{"compound": "amorphous Al0.39Si0.35Mg0.26O1.55", "method": "a learned potential", "density ρ [g/cc]": 2.642, "number density [atoms/nm³]": 78.80, "average coordination number of the cations": 4.314}